the third transition state in the aqueous oxidation of the Si-Si bond of SiHF2-SiH3 (a cluster model of silicon) by H2O2 with F⁻ (3 further explicit waters, etchant at 1 mol/L, its parts already together, multistep oxidation; at this point: Si-O forms, Si-Si breaks, O-O breaks and 3 H transfers) was studied in B3LYP-D4/C-PCM, where its length of the Si–Si bond to the leaving group equals 2.465 angstrom and its imaginary-mode frequency ν$_i$ (magnitude) equals 347 1/cm.
Within ωB97M-V//r2SCAN+rVV10, the reaction O-H* + ZnEt2 → O-ZnEt* + C2H6 (first ligand exchange) on hydroxylated monoclinic ZrO2(-111), with 2.3 terminal OH, 2.3 bridging OH and 2.3 H2O per nm² (1.33 nm² cell) (remark: not checked against measurements; other bonds change too) is found to have a reaction energy from separated reactants to separated products of -1.40 eV, a reaction energy to the adsorbed product state, referenced to the separated reactants, before desorption of -1.73 eV and a desorption energy of the gas-phase product of 0.33 eV.
Within rev-vdW-DF2//r2SCAN+rVV10, the removal of one surface atom as TiCl4(g) on initially bare tetragonal SrTiO3(001), TiO2-ended, after replacing 5.0 O per nm² by 2 Cl each (1.21 nm² cell) (remark: not checked against measurements; a rebuilt layer, which a real surface needn't reach; an upper bound) is found to have an energy cost of removal at the easiest site found, with any ligands abstracted from the surface of 2.81 eV.
a dangling bond on an As atom back-bonded to one As, one Ga and one In, near the interface between Al$_2$O$_3$ and In$_{0.5}$Ga$_{0.5}$As(001) terminated by As (1.4 Å into the In0.5Ga0.5As from interface 2, the lower As-terminated (001) face of In0.5Ga0.5As against Al2O3, total charge 0, reaction: As-H + H2O → As-OH + H2) was studied in r2SCAN+rVV10 (remark: one path at one site in one model; an end point may not be fully relaxed; may include a change elsewhere in the stack; the path dips below its start; not checked against measurements), where its relative energy of the initial configuration (zero: neutral passivated defect alone + gaseous H$_2$O) equals -0.95 eV.
One Kr atom in LaAlO$_3$ with an amorphous structure (lowest-energy site in one cell, centered 2.32 Å from the nearest atom of the pristine glass, shortest contact Kr–O 2.80 Å) was studied in r2SCAN on r2SCAN+rVV10 geometries (remark: not checked against measurements; a learned potential made the glass; the energy may include a settling of the glass), where its binding energy of the dissolved species in the host (free gas as zero, negative if bound) equals 1.23 eV.
A Sc$_{\mathrm{Si}}$-C$_{\mathrm{i}}$ pair in 4H-SiC in P6$_3$mc (4H polytype, charge -1, on the Si site with 4 C at 1.88 to 1.89 Å and the C site with 4 Si at 1.89 Å, atom: C with 1 C at 1.35 Å, 1 Si at 1.72 Å and 1 Sc at 2.10 Å, part of the defect) was studied in r2SCAN, where its ground-state q$_{Bader}$(C) equals -1.22 e.
An O$_{\mathrm{As}}$-Si$_{\mathrm{As}}$ pair in zinc blende GaAs in F$\bar{4}$3m (charge 0, Cs symmetry, local vibrational mode: the 2nd highest of 6) was studied in RPBE at r2SCAN's lattice, where its harmonic vibrational frequency (64-site supercell, single k-point) equals 397 1/cm.
An Al$_{\mathrm{Hf}}$-C$_{\mathrm{O}}$ pair in ordered Hf$_{0.5}$Zr$_{0.5}$O$_2$ in Pc (polar orthorhombic phase, Hf and Zr in alternate (001) planes, charge 0, spin 1/2, on the O site with 2 Hf and 1 Zr at a mean 2.11 Å, about C1 symmetry, nucleus: Zr with 7 O at 2.03 to 2.78 Å and 1 C at 2.31 Å, 2.31 Å from the atom with the most spin) was studied in HSE06 (remark: the isotropic part is numerically unsure by about 3 MHz; the isotropic part lacks core polarization), where its smallest-magnitude principal value of the ⁹¹Zr hyperfine tensor equals 12.3 MHz, its intermediate-magnitude principal value of the ⁹¹Zr hyperfine tensor equals 13.9 MHz and its A(⁹¹Zr) principal value (largest in magnitude) equals 15.0 MHz.
A Zn atom (bonded to 4 O; 2.49 Å from the defect) at interstitial H (charge -1; as a hydroxyl; nearest metals Zn at 2.5 Å, In at 2.5 Å, Zn at 2.5 Å, Zn at 2.6 Å and In at 2.7 Å) in non-crystalline In–Ga–Zn oxide with [In]:[Ga]:[Zn] = 2:1:3 was studied in HSE06 on r2SCAN geometries (remark: such values missed their lab check; a learned potential made the glass; it may ionize in a larger cell; metals trap two of the electrons, and in HSE06 such forms are almost never as stable as charge +1), where its C_Q(⁶⁷Zn) equals 23.6 MHz.
an H-occupied O vacancy in amorphous Ga-Sn oxide with Ga:Sn = 1:1 (+1 charge state, H–Sn bond lengths 1.83 Å and 1.87 Å, shortest H···O distance 2.77 Å) was studied in r2SCAN (remark: a learned potential made the glass; this method's wavenumbers just missed their lab check), where its highest-frequency H vibrational mode (harmonic) equals 1720 1/cm and its Q$_B$(H) equals -0.42 e.
Within HSE06 ΔSCF on r2SCAN+rVV10 geometries, a surface Cu atom (bonded to O, and to O of the adsorbate; 0.6 Å below the adsorbate-free surface's top heavy atom) beside reacted MeSO3H (split into CH3O3S (on Cu) and H (on O)) on clean (111)-oriented Cu$_2$O surface (adsorbate coverage of 0.81 per nm²) (remark: its lab check passed, but had no case like this; another termination may be more stable; the surface is metastable, as it has a lower form; includes a rearrangement of the slab; other products may be lower; less sure for a transition metal in a compound) is found to have a Cu 2p3/2 CLS relative to the substrate component of 0.21 eV.
Within RPBE, W-doped Σ11 (332)[1$\bar{1}$0] symmetric tilt grain boundary in fcc Cu (one solute per 1.20 nm² of boundary area) (remark: only its sign in r2SCAN was checked against measurements) is found to have a Rice-Wang ΔW$_{sep}$ per solute, no solute migration to a better surface site after cleavage (< 0 embrittling) of 0.76 eV.
Ir diffusing by the vacancy mechanism in hexagonal WC in P$\bar{6}$m2 (at a C lattice site with a paired C vacancy, rich limits bounded by the pure elements or by spontaneously forming vacancies, no competing compounds included) was studied in RPBE on r2SCAN geometries (remark: the same calculation in r2SCAN missed its lab check; diffusion in real samples may be far faster), where its activation energy for diffusion including vacancy formation in the tungsten-rich limit equals 4.48 eV and its activation energy for diffusion including vacancy formation in the carbon-rich limit equals 4.89 eV.
An In atom (bonded to 6 O; 3.93 Å from the defect) at interstitial H (charge -1; as a hydroxyl; nearest metals Ga at 2.5 Å, Zn at 2.5 Å, Zn at 2.6 Å, Ga at 2.7 Å and In at 2.9 Å) in non-crystalline In–Ga–Zn oxide with [In]:[Ga]:[Zn] = 1:3:2 was studied in LAK on r2SCAN geometries (remark: such values missed their lab check, which had only other elements; a learned potential made the glass; metals trap two of the electrons, and in HSE06 such forms are almost never as stable as charge +1; includes a lasting rearrangement of the glass), where its C_Q (e²qQ/h) of ¹¹⁵In equals -75 MHz.
Mo$_{\mathrm{Ti}}$ in rutile TiO$_2$ (charge +2, atom: Ti with 6 O at 1.87 to 2.12 Å, 3.6 Å from the defect) was studied in HSE06 ΔSCF on r2SCAN geometries (remark: such values missed their lab check, which had only other elements), where its Ti 2p core-electron binding energy shift (ΔCEBE) relative to the pristine lattice equals -0.09 eV.
The reaction I(g) → I(surface) on I-covered Au(100) at a coverage of 8.9 I atoms/nm², starting from the clean surface (cell area 1.34 nm²) was studied in RPBE//r2SCAN+rVV10 (remark: r2SCAN+rVV10 missed its lab check; a rebuilt layer, which a real surface needn't reach), where its integral reaction energy at this coverage, averaged from zero coverage equals -1.34 eV.
Within LAK on r2SCAN geometries, an O atom (bonded to 3 Ga; 2.66 Å from the defect) at interstitial H (charge -1; as a hydroxyl; nearest metals Ga at 2.4 Å, Ga at 2.6 Å, Ga at 2.7 Å, Zn at 3.0 Å and Ga at 3.2 Å) in amorphous Ga-Zn mixed oxide with a molar Ga-to-Zn ratio of 5:1 (remark: such values missed their lab check; a learned potential made the glass; metals trap two of the electrons) is found to have a C_Q(¹⁷O) of 4.71 MHz.
B on N's site in BN in F-43m (charge -1, spin 1/2, about C3v symmetry, nucleus: N with 4 B at 1.55 to 1.57 Å, 2.64 Å from the atom with the most spin, mean of 3 alike) was studied in HSE06, where its atomic p spin population ρ$_p$ (PAW sphere) equals 0.016 electrons.
Within ωB97M-V//ωB97X-D3(BJ), the gas-phase dissociative ionization e⁻ + CrCp(CO)2(NO) → CrCp(CO)(NO)⁺ + CO + 2 e⁻ (remark: not checked against measurements; far from the other functionals; the double hybrid and the other functionals disagree; a ground state's spin is unsure; spin-contaminated) is found to have a thermodynamic threshold (T = 0 K) of 8.28 eV.
Within r2SCAN, a Zr$_{\mathrm{Si}}$-O$_{\mathrm{i}}$ pair in alpha-quartz SiO$_2$ in P3$_2$21 (lowest-energy configuration for each charge state) (remark: not checked against measurements) is found to have a minimum principal component of the elastic dipole tensor for q = 0 (positive = expansive) of 3.2 eV, a median of the three elastic dipole tensor eigenvalues for the defect with charge 0 (positive when the crystal tends to expand) of 8.7 eV and a largest principal value of the elastic dipole tensor in charge state 0 (positive for lattice expansion) of 10.9 eV.
Within DD-r2SCAN, Fe on Ga's site next to Zr on Ga's site in β-Ga2O3 in C2/m (in its lowest form at each charge) (remark: the supercell may bias an open shell's anisotropy; not checked against measurements) is found to have a minimum principal component of the elastic dipole tensor for q = 0 (positive = expansive) of 15.1 eV, a median of the three elastic dipole tensor eigenvalues for the defect with charge 0 (positive when the crystal tends to expand) of 16.5 eV and a largest principal value of the elastic dipole tensor in charge state 0 (positive for lattice expansion) of 17.9 eV.
Within HSE06, Ni on Zn's site in zinc-blende ZnS in F-43m (net spin 2 μB at charge 0 and 1 μB at charge -1) is found to have a generalized coordinate change ΔQ, charge states 0/-1 of 1.90 amu^½ Å and a largest shift in atomic position between the relaxed 0 and -1 charge states of 0.09 angstrom.
Within HSE06, Ge on Hf's site near the interface of monoclinic HfO2(001) on amorphous SiO2 (m-HfO$_2$, 0.5 Å from interface 2, 7×O coordination) (remark: one site in one model; a metastable level; this method missed its lab check) is found to have a 0/-1 transition energy with respect to the valence-band top of monoclinic HfO$_2$ of 4.58 eV, a depth of the (0/-1) transition level below the m-HfO$_2$ conduction-band edge of 1.10 eV, a 0/-1 trap level above the valence band edge of amorphous SiO$_2$ of 5.19 eV, an energy from the 0/-1 transition level up to the amorphous SiO$_2$ CBM of 2.28 eV, a -1/-2 transition energy with respect to the valence-band top of monoclinic HfO$_2$ of 3.77 eV and a depth of the (-1/-2) transition level below the m-HfO$_2$ conduction-band edge of 1.91 eV.
Within LAK on r2SCAN geometries, an O atom (bonded to 2 In and 2 Ga; 2.11 Å from the defect) at an O vacancy (charge +2; the missing O was bonded to 3 In and 1 Ga; nearest metals In at 2.0 Å, In at 2.1 Å, Ga at 2.3 Å, In at 2.5 Å and Ga at 3.3 Å) in amorphous In-Ga mixed oxide with a molar In-to-Ga ratio of 1:1 (remark: such values missed their lab check; a learned potential made the glass) is found to have a C_Q(¹⁷O) of -1.77 MHz.
an extra La atom in porous organosilicate glass (SiCOH) with two methyl groups to three Si (Fermi level at mid-gap) was studied in r2SCAN+rVV10 on r2SCAN geometries (remark: not checked against measurements; the glass is a bond-switching model; a higher charge may be more stable), where its preferred charge state equals 1 e.
A surface In atom (bonded to 5 O, and to O of the adsorbate; 1.0 Å below the adsorbate-free surface's top heavy atom; one of 3 alike) beside reacted H2O2 (split into HO2 (on In) and H (on O)) on bare (111) surface of cubic bixbyite In$_2$O$_3$ (adsorbate coverage of 0.56 per nm²) was studied in PBEsol ΔSCF on r2SCAN+rVV10 geometries (remark: its calibration, in a metal, may not carry over; other products may be lower), where its binding energy E$_b$ of the indium 3d5/2 level with respect to the vacuum level of the surface without adsorbates (calibrated to one measured line) equals 449.49 eV.
Zr-N scission by HF$_2$⁻ at an oxidized Zr nitride surface (aqueous, cluster model Zr(OH)$_3$-NHZr(OH)$_3$) (3 added explicit waters, c(etchant) = 1 mol/L, via initial addition of the new group to the metal) was studied in ωB97M-V/C-PCM//B3LYP-D4 (remark: this method missed its lab check; the metal has fewer neighbors than in many solids, so may react far more easily than its film; the metal may hold too few waters; ωB97M-V's barriers on metals are below measured ones; forms with a further bridge, which can be much lower, were left out), where its Δ‡G at 25 °C (greatest increase from the reactants or any preceding local minimum) equals 76.3 kJ/mol and its log10(k$_{Eyring}$/s⁻¹) per bond at 25 °C with 1 mol/L etchant equals -0.6.
the surface reaction RuCl4(ads) + H(ads) → RuCl3(ads) + HCl(ads) on Al/Ru-terminated RuAl(110) was studied in harmonic transition-state theory on rev-vdW-DF2 (remark: this method missed its lab check on barriers; only an estimate, as no saddle converged), where its log10(k$_f$/s⁻¹) at 200 °C, per site at unit coverages equals -9.8, its log10(k$_f$/s⁻¹) at 300 °C, per site at unit coverages equals -5.3, its log10(k$_f$/s⁻¹) at 400 °C, per site at unit coverages equals -2.2 and its log10 of the reverse rate constant in s⁻¹ at 300 °C, per site at unit coverages equals 10.0.
Within PBEsol on HSE06 geometries, a B$_{\mathrm{Al}}$-Y$_{\mathrm{Al}}$ pair in wurtzite AlN (charge +1, spin 1/2, about Cs symmetry, nucleus: Al with 4 N at 1.85 to 1.91 Å, 1.91 Å from the atom with the most spin, mean of 2 alike) (remark: the isotropic part lacks core polarization) is found to have a ²⁷Al Fermi contact coupling A$_{iso}$ of -21.5 MHz and a ²⁷Al anisotropic hyperfine constant b (A∥ = a + 2b) of 1.04 MHz.
Within HSE06-D3(BJ)//r2SCAN+rVV10, the reaction PH2C(CH3)3(g) → PHC(CH3)3* + H* (dissociative adsorption) at the two atoms of one dimer (bare As and bare As) on clean AlAs(001)-c(4×4)β (the dimer is the middle one of its block, 1.28 nm² cell) (remark: its k-points omit Γ, so the gap may be too wide) is found to have a calculated initial band gap E$_g$ of the thin slab with its surface states of 1.64 eV, a top of the slab's occupied states referenced to vacuum before the step of -5.55 eV, an E$_{LUMO}$ of the slab vs. vacuum (before the step) of -3.92 eV and a calculated band gap E$_g$ of the thin slab with surface states at the transition-state geometry of 1.27 eV.
Within harmonic transition-state theory on rev-vdW-DF2, the reaction Ru(chd)(CO)$_3$* → Ru(CO)$_3$* + chd* on Ru(0001) (chd: 1,3-cyclohexadiene) (remark: this method missed its lab check on barriers; a ligand is bound by another atom than usual; only an estimate, as no saddle converged) is found to have a log10 of the reverse rate constant in s⁻¹ at 300 °C, per site at unit coverages of -6.1.
the aqueous oxidation of the Ge-Ge bond of Ge(OH)2-Ge on an edge of a ten-atom cage cut from germanium and capped with H, as on a (100) face (a cluster model of germanium) by H2O2 (one-step oxidation, [etchant] = 1 M, 3 extra explicit H2O) was studied in ωB97M-V/SMD//B3LYP-D4 (remark: this method missed its lab check; ωB97M-V's barriers for Ge and SiGe are far above those from measured etch rates), where its Δ‡G at 25 °C (greatest increase from the reactants or any preceding local minimum) equals 131.0 kJ/mol, its log10(k$_{Eyring}$/s⁻¹) per bond at 25 °C with 1 mol/L etchant equals -10.2 and its log k$_2$ (Eyring, per bond, k$_2$ in M⁻¹ s⁻¹, 25 °C, infinite dilution) equals -10.2.